Co(0001) surface with a full monolayer of hydrogen adsorbed at fcc sites, reaction MoO2Cl2 → MoO2Cl* + Cl*, surface cell area 0.84 nm² by RPBE//r²SCAN+rVV10 (remark: r2SCAN+rVV10 missed its lab check on barriers; an unconfirmed saddle) → barrier height measured from the adsorbed state 2.09 eV, E_TS relative to the separated reactants 2.35 eV